[TASK] a Si dangling bond (backed by three N) with P in place of the Si near the interface of SiO2 on Si3N4 (model 2), 2.3 Å into the amorphous Si3N4 from interface 1 (remark: one site in one model; shallow levels aren't counted; the defect moves or rebonds away from this site; its depth differs with its charge): preferred charge state for a Fermi level at the valence band top of amorphous Si3N4 = 0.00 e, q(E_F = E_CBM), a-Si3N4 = -2 e